## B2NP (P3m1)
DFT (LDA) results
remark: doubtful: it includes the strain energy of another functional's geometry
formation enthalpy: -0.22 eV per atom

## YSc₂AlN₄ (P4/mmm, #123)
DFT (LDA) results
incompressibility: 205 GPa

## Pb₃Se₂Te (P-6m2, #187)
DFT-PBEsol results
directionally averaged hole effective mass (harmonic mean): 0.233 m_0

## HfSi5N8 (I-4)
DFT-PBE results
lowest zone-centre optic mode frequency (negative when imaginary): 73.73 cm⁻¹
direction-averaged optical dielectric constant: 5.284